Calculations on the (112̄0) face of Ag-Cu-Al compound AgCu₃Al₂ (#156) (8.2 Å film) with r2SCAN yield a mean NN distance of 2.499 angstrom, a film thickness (nucleus to nucleus) of 7.308 angstrom and a minimum distance between any two atoms of 2.419 angstrom.

With PBEsol, we obtain for YLu₃S₃O₄ (#38) a me* of 0.31 m₀.

Calculations on PtSbSe (#198) with PBEsol yield a cell volume per atom of 21.2 A^3/atom.

With HSE06, we obtain for the neutral point defect v_Ga (next to 1 In and 3 Te) in a sheet of In₃Ga₃STe₅ (60-atom cell) a calculated max. energy gap near EF of 0.737 eV, a net spin magnetic moment per cell of 1 μ_B and a largest atomic spin magnetic moment of 0.281 μ_B.

Calculations on the point defect Cu_Zn (site 1 of 3) in MgZnSSe (#8) (1 in 9) with r²SCAN0 yield a calculated max. energy gap near EF of 2.019 eV, a net spin magnetic moment per cell of 1 μ_B and a largest atomic spin magnetic moment of 0.531 μ_B.

With r2SCAN, we obtain for the (100) face of Sr-Zn compound SrZn₃ (#59) (8.6 Å film) a workfunction of 3.31 eV.

With PBEsol, we obtain for the (110) face of Mn₂Ag₂AlS₆ (manganese silver aluminum sulfide) (#12) (9.7 Å film) a mean NN distance of 2.259 angstrom, a film thickness (nucleus to nucleus) of 8.988 angstrom and a minimum distance between any two atoms of 2.146 angstrom.

Calculations on Li₂TlAsSeS₃ (#8) with SCAN0 yield a ΔE_mix vs. I4̄2m Li₂TlAsS₄ and I4̄2m Li₂TlAsSe₄ of 1.765 meV/atom.

With r2SCAN, we obtain for the neutral point defect v_Cs in Cs₂MgCrH₆ (cesium magnesium chromium hydride) (#164) (30-atom cell) a net spin magnetic moment per cell of 6.999 μ_B and a largest atomic spin magnetic moment of 2.383 μ_B.

Calculations on the Y-Pd-Au-Ag compound YPdAuAg (#119) with PBEsol yield a cell volume per atom of 18.2 A^3/atom.

Calculations on the point defect As_Si in hexagonal WSi₂ (#180) (16.7% As) with r2SCAN yield a lattice constant a of 4.618 angstrom, a c-axis length of 6.737 angstrom, an average of the 10 shortest interatomic distances from the doping site of 2.661 angstrom and a relative change in mean atomic volume of 3.637 %.

Calculations on the (110) face of Mg-Ag-Sn compound MgAgSn (#216) (18.2 Å film) with PBEsol yield a workfunction of 4.28 eV.